Calculated properties

Au2 Ge1 Sc2 Sn1 in P$\bar{4}$m2
functional: LDA (VWN)
remark: doubtful: it includes the strain energy of another functional's geometry
mixing enthalpy with respect to F$\bar{4}$3m ScAuSn and F$\bar{4}$3m ScAuGe: 13.42 meV/atom